Calculated properties

1. monoclinic AlGa₃P₂As₂ [Pm, no. 6]: GLLB-SC theoretical minimum direct band gap 2.002 eV
2. WMoTe4 [P-6m2]: rev-vdW-DF2 minimum optical phonon frequency ω_min at the Γ point (imaginary modes negative) 23.70 cm^-1
3. HfTiGe2 [Pmma], -3.6% uniaxial strain along [001], other dimensions held: WC density of electronic states g(E) within roughly 0.2 eV on either side of the Fermi level 0.477 states/eV per atom
4. RbLiH2 [P4/mmm]: r2SCAN meta-GGA ρ_calc 1.986 g/cc, nearest-neighbor distance averaged over all atoms 2.702 Å, a-axis lattice constant 3.822 Å, lattice parameter c 5.405 Å, Li-site bond length averaged over the 6 nearest neighbours 2.702 Å